Calculated properties

Crystal, Case, Method, Remark, Quadrupole interaction constant C_Q of the ⁷¹Ga nucleus [MHz]
low-density a-InGaZnO4 (ρ = 5.24 g/cm³), "Ga atom (bonded to 4 O; 3.74 Å from the defect) at interstitial H (charge +1; as a hydroxyl; nearest metals In at 2.6 Å, In at 2.6 Å, In at 2.9 Å, Ga at 3.1 Å and In at 3.1 Å)", LAK on r2SCAN geometries, such values missed their lab check; a learned potential made the glass, -18.6